First-principles data

According to dielectric-dependent r2SCAN hybrid on r2SCAN geometries, P on C's site at the C core of the basal 90° Shockley partial in SiC (P63mc) (4H polytype, Burgers vector 1/3⟨1-100⟩, line along ⟨11-20⟩, glide plane (0001), core structure: glide set, with the double-period reconstruction, one defect per 12.3 Å of line) (remark: the same calculation in r2SCAN missed its lab check in Si) has a defect–dislocation binding energy for q = +1, positive for attraction of 1.81 eV.